When a sheet of BSe (parallel-stacked bilayer, Se on top of B) is calculated with LDA, the bilayer binding energy is 0.114 J/m^2. We ran r²SCAN+D3(BJ) on a sheet of HfSSe (two layers, parallel, Se over Hf) and found that its bilayer binding energy is 0.287 J/m^2. We ran r²SCAN+D4 on a sheet of Po₂Bi₂S (bilayer, one layer rotated by 180°, Po directly above Po) and found that its bilayer binding energy is 0.172 J/m^2. When a sheet of GaInSe₂ (bilayer, 180° twist, Se above a hollow site) is calculated with r²SCAN+D3(BJ), the bilayer binding energy is 0.247 J/m^2. When a sheet of Po3Bi2 (two layers, parallel, Po over Po) is calculated with rev-vdW-DF2, the bilayer binding energy is 0.218 J/m^2. We ran LDA on a sheet of PbZnSeTe (two layers, turned 180°, Se over a hollow) and found that its bilayer binding energy is 0.219 J/m^2. We ran rev-vdW-DF2 on a sheet of In₂SeS (bilayer, parallel stacking, S above a hollow site) and found that its bilayer binding energy is 0.247 J/m^2. When a sheet of Ge₂SeTe (double layer, no relative rotation, selenium above deeper-lying germanium) is calculated with LDA, the bilayer binding energy is 0.484 J/m^2.